formula	space group	theory	result
CGaMnMo	P6$_{3}$mc	DFT-r2SCAN	site moments (Mo) -0.13 μB; site moments (Mn) 2.31 μB; site moments (Ga) -0.06 μB; site moments (C) -0.12 μB
LaAg2CuF8	P-1	r2SCAN+U	nearest neighbours (Cu–F) 1.86 Å; nearest neighbours (Ag–F) 2.20 Å; nearest neighbours (La–F) 2.38 Å
CuHoO$_{8}$W$_{2}$	P2/c	DFT-r2SCAN	electron density of states mass 4.3 m_e; effective density of conduction states at 300 K 2.3e+20 per cm³; distance to the next conduction band 0.00 eV; hole mass 3.1 m_e; hole density of states mass 3.3 m_e; effective density of valence states at 300 K 1.5e+20 per cm³
Sr2ZnBiSb	Cmc21	r2SCAN+rVV10	mean Bader basin volume (Sr) 21.3 Å³; mean Bader basin volume (Zn) 20.1 Å³; mean Bader basin volume (Bi) 53.3 Å³; mean Bader basin volume (Sb) 45.6 Å³
Co$_{6}$Mn$_{5}$Sb	Immm	DFT-r2SCAN	energy of formation -0.1 eV per atom
NaTl2AsCl6	R-3	r2SCAN+rVV10 shifted to the HSE06 gap	refractive index at long wavelengths 2.07; electronic permittivity 4.29; refractive index at 589 nm 2.15; birefringence at long wavelengths 0.006; birefringence at 589 nm 0.003; Abbe number 18
CoHf$_{2}$Mo	P4/mmm	DFT-r2SCAN	states at Fermi level with spin-orbit coupling 0.77 per eV per atom
AgCs$_{2}$F$_{6}$Rb	Fm$\bar{3}$m	DFT-r2SCAN	energy above hull 0.0 meV/atom; cohesive energy 3.37 eV/atom; density 4.57 g/cm³